DFT results

* Mn₆AlBSb (space group #174): GGA-PBEsol mean atomic volume 12.1 A^3/atom